DFT-HSE06 gives a phosphorus antisite on the indium site complexed with a magnesium substitutional on indium (P_In–Mg_In) in ZB indium(III) phosphide (charge 0, spin 1/2, about C1 symmetry, nucleus: P with 3 In at 2.56 to 2.57 Å and 1 P at 2.64 Å, with the most spin) (remark: the isotropic part lacks core polarization) a ³¹P isotropic hyperfine interaction a_iso of 791 MHz and an axial hyperfine parameter b of phosphorus-31 (with A∥ = a + 2b) of 110 MHz.